First-principles data

At the HSE06 ΔSCF on r2SCAN geometries level, a random atom in amorphous In-Ga-Zn oxide (In:Ga:Zn = 4:1:1) (defect-free) (remark: not checked against measurements; a learned potential made the glass) shows an average O 1s chemical shift from the mean oxygen binding energy in the defect-free film (56 sites) of 0.03 eV, an O 1s core-level binding energy shift relative to the O average in the defect-free film (minimum over 56 sites) of -0.85 eV, an O 1s core-level binding energy shift relative to the O average in the defect-free film (maximum over 56 sites) of 0.97 eV, a 1σ spread of the O 1s core-level binding-energy shift over 56 sites of 0.37 eV and a chemical shift of the O 1s binding energy with respect to its average in the defect-free film, averaged over the 9 O atoms bound to 2 In and 1 Ga of 0.05 eV.